{"compound": "Ti3CAsN", "space_group": "P-3m1", "system": "P substituting for N, 1 in 8", "method": "DFT-PBEsol", "energy of substitution [eV]": 2.79}
{"compound": "K₂MgGeS₄", "space_group": "C2, no. 5", "system": "(100) face, 10.6 Å slab", "method": "DFT-HSE06", "CBM depth below vacuum [eV]": 2.83}
{"compound": "Pd₄Cu₃Sn₂", "space_group": "C2/m, no. 12", "method": "DFT-PBEsol", "formation energy from the elements [eV atom⁻¹]": -0.35}
{"compound": "Sr₃RhIn₃Sn₂", "space_group": "P31m, no. 157", "method": "DFT-r2SCAN", "lattice constant a [Å]": 7.776, "lattice parameter c [Å]": 4.752}
{"compound": "Pd₂Te₂SeS", "system": "Cl substitutional on Se in a sheet, 1 in every 4 substituted", "method": "r²SCAN+D3(BJ)", "energy of substitution [eV]": -0.36}
{"compound": "Ta₄MoCr", "space_group": "P4/mmm, no. 123", "system": "neutral antisite Ta on the Mo sublattice, 24-site supercell", "method": "DFT-HSE06", "electronic DOS in a window of about ±0.4 eV centered on the Fermi energy [states/eV per atom]": 0.875}
{"compound": "Ca₃MgC₆", "space_group": "Pm, no. 6", "method": "DFT-HSE06", "calculated density [g/cm^3]": 2.271, "average nearest-neighbor distance ⟨d_NN⟩ [Å]": 1.749, "lattice constant a [Å]": 5.682, "b-axis length [Å]": 4.127, "lattice parameter c [Å]": 6.765, "lattice angle β of the conventional cell [deg]": 92.91}
{"compound": "Ag₅In₂Sn", "space_group": "Pmmm, no. 47", "system": "neutral Ag-site vacancy (site 3 of 4), 32-atom supercell, elemental reference states", "method": "DFT-r2SCAN", "formation enthalpy [eV]": 0.34}
{"compound": "Mg5Rh4Ga2", "space_group": "P-1", "system": "(001) surface, 14.9 Å film", "method": "DFT-HSE06", "electronic DOS in a window of about ±0.2 eV centered on the Fermi energy [states/eV per atom]": 0.287}
{"compound": "CrB-type NiB", "system": "F substitutional on B, 1 in every 12 substituted", "method": "r²SCAN+rVV10", "electronic DOS in a window of about ±0.4 eV centered on the Fermi energy [states/eV per atom]": 0.346}
{"compound": "Cs₂Hg₃I₈", "space_group": "P1, no. 1", "system": "Se substitutional on I (site 4 of 5), 1 in every 16 substituted", "method": "BLYP+D3", "cell spin magnetic moment [Bohr magnetons]": 1, "maximum local spin moment [Bohr magnetons]": 0.509}
{"compound": "Mn₄Fe₂GeSi", "space_group": "P4̄m2, no. 115", "system": "neutral antisite Fe on the Si sublattice, 32-atom supercell, elemental reference states", "method": "PET-OMat-S (machine-learned potential)", "formation enthalpy [eV]": 2.15}